When KMgAs [P4/nmm] is calculated with an independent-particle absorption spectrum (r²SCAN, shifted to HSE06's gap) (remark: by direct transitions alone, 0.08 eV above the indirect gap), the photon energy at which the absorption coefficient reaches 1 μm⁻¹ is 2.03 eV.
When Ca$_{2}$BN$_{2}$Cl [R$\bar{3}$m, no. 166] (gap: own, wavelength: 589, thickness: 500) is calculated with r²SCAN with independent particles and r²SCAN's gap, where absorption reaches 1 per μm (remark: by direct transitions alone, 1.04 eV above the indirect gap), the photon energy at which the absorption coefficient reaches 1 μm⁻¹ is 4.58 eV.
When NbBO$_{4}$ [I4$_{1}$/amd, no. 141] is calculated with r²SCAN with independent particles and HSE06's gap, where absorption reaches 1 per μm (remark: by direct transitions alone, 0.21 eV above the indirect gap), the photon energy at which the absorption coefficient reaches 1 μm⁻¹ is 4.45 eV.
When Ba2GaSbS5 [Pnma] is calculated with r²SCAN+rVV10 with independent particles and HSE06's gap, where absorption reaches 1 per μm, the photon energy at which the absorption coefficient reaches 1 μm⁻¹ is 3.16 eV.
When CuGaCl$_{4}$ [P$\bar{4}$2c, no. 112] is calculated with r²SCAN+rVV10 with independent particles and HSE06's gap, where absorption reaches 1 per μm (remark: by direct transitions alone, 0.09 eV above the indirect gap), the photon energy at which the absorption coefficient reaches 1 μm⁻¹ is 3.90 eV.
We ran r²SCAN with independent particles and r²SCAN's gap, where absorption reaches 1 per μm on SrAsH [R3m] (remark: by direct transitions alone, 1.00 eV above the indirect gap) and found that its photon energy at which the absorption coefficient reaches 1 μm⁻¹ is 2.01 eV.
When tetragonal rutile SnO$_{2}$ (gap: HSE06, wavelength: 589, thickness: 500) is calculated with r²SCAN with independent particles and HSE06's gap, where absorption reaches 1 per μm, the photon energy at which the absorption coefficient reaches 1 μm⁻¹ is 3.62 eV.
When Na$_{2}$PtTe$_{2}$ [Cmc2$_{1}$, no. 36] (gap: own, wavelength: 2000, thickness: 500) is calculated with r²SCAN with independent particles and r²SCAN's gap, where absorption reaches 1 per μm (remark: by direct transitions alone, 0.57 eV above the indirect gap), the photon energy at which the absorption coefficient reaches 1 μm⁻¹ is 1.53 eV.
When Hg$_{2}$Mo$_{2}$O$_{7}$ [P$\bar{1}$, no. 2] is calculated with r²SCAN with independent particles and HSE06's gap, where absorption reaches 1 per μm (remark: 0.32 eV above the gap), the photon energy at which the absorption coefficient reaches 1 μm⁻¹ is 3.00 eV.
We ran r²SCAN+rVV10 with independent particles and HSE06's gap, where absorption reaches 1 per μm on rock-salt BaO (gap: HSE06, wavelength: 589, thickness: 500) and found that its photon energy at which the absorption coefficient reaches 1 μm⁻¹ is 3.54 eV.
We ran r²SCAN+rVV10 with independent particles and HSE06's gap, where absorption reaches 1 per μm on K$_{2}$AuBi [Cmcm, no. 63] (gap: HSE06, wavelength: 589, thickness: 500) (remark: by direct transitions alone, 0.35 eV above the indirect gap) and found that its photon energy at which the absorption coefficient reaches 1 μm⁻¹ is 1.80 eV.
We ran an independent-particle absorption spectrum (r²SCAN+rVV10, shifted to HSE06's gap) on AgSnF$_{5}$ [I$\bar{4}$, no. 82] (remark: by direct transitions alone, 0.35 eV above the indirect gap) and found that its photon energy at which the absorption coefficient reaches 1 μm⁻¹ is 3.98 eV.